Simulation summary

Compound, Space group, Functional, Remark, Result
NaGdOs3Si3, P4/nmm, r2SCAN, the magnetic order is undecided, maximum on-site magnetic moment 7.05 μB; volume magnetization μ0M 0.58 T; magnitude of the spin polarization at the Fermi level 7 %; ferromagnetic stabilization energy relative to the lowest competing magnetic order 0.0 meV per magnetic atom
Co5Ni7ZnSi12, Pmm2, r2SCAN, -, maximum on-site magnetic moment 0.65 μB; volume magnetization μ0M 0.07 T; magnitude of the spin polarization at the Fermi level 24 %; ferromagnetic stabilization energy relative to the lowest competing magnetic order 16 meV per magnetic atom
Y2Mn3Te3O18, R32, r²SCAN+rVV10, the magnetic order is undecided, maximum on-site magnetic moment 2.44 μB; volume magnetization μ0M 0.11 T; ferromagnetic stabilization energy relative to the lowest competing magnetic order -3 meV per magnetic atom
TcTi7Ca8O24, "P-1, No. 2", r2SCAN, -, maximum on-site magnetic moment 1.59 μB; volume magnetization μ0M 0.00 T; ferromagnetic stabilization energy relative to the lowest competing magnetic order -14 meV per magnetic atom
BaLa3SbTe3, P63mc, r²SCAN+rVV10, the magnetic order is undecided, maximum on-site magnetic moment 0.08 μB; volume magnetization μ0M 0.01 T; magnitude of the spin polarization at the Fermi level 19 %; ferromagnetic stabilization energy relative to the lowest competing magnetic order 3 meV per magnetic atom
GdLaO3, "P3m1, No. 156", r2SCAN, the magnetic order is undecided, maximum on-site magnetic moment 6.85 μB; volume magnetization μ0M 1.07 T; ferromagnetic stabilization energy relative to the lowest competing magnetic order -2 meV per magnetic atom
Ru7Th8FeTe8, "F-43m, No. 216", r²SCAN+rVV10, -, maximum on-site magnetic moment 0.64 μB
Sn2Ti4O9, "P321, No. 150", r2SCAN, the magnetic order is undecided, maximum on-site magnetic moment 0.08 μB; volume magnetization μ0M 0.00 T; magnitude of the spin polarization at the Fermi level 44 %; ferromagnetic stabilization energy relative to the lowest competing magnetic order 0.0 meV per magnetic atom
Gd2Si2O7, P41212, r2SCAN, the magnetic order is undecided, maximum on-site magnetic moment 6.84 μB; volume magnetization μ0M 0.00 T; ferromagnetic stabilization energy relative to the lowest competing magnetic order -2 meV per magnetic atom
Sc3Ac4O10, "P21/c, No. 14", r2SCAN, the magnetic order is undecided, maximum on-site magnetic moment 0.06 μB; volume magnetization μ0M 0.05 T; magnitude of the spin polarization at the Fermi level 98 %
Cr2MnC2, Pnma, r2SCAN, -, maximum on-site magnetic moment 2.05 μB; volume magnetization μ0M 0.00 T; magnitude of the spin polarization at the Fermi level 0.00 %
Ta16S33, "R3m, No. 160", r²SCAN+rVV10, the magnetic order is undecided, maximum on-site magnetic moment 0.31 μB; volume magnetization μ0M 0.03 T; magnitude of the spin polarization at the Fermi level 16 %; ferromagnetic stabilization energy relative to the lowest competing magnetic order -10 meV per magnetic atom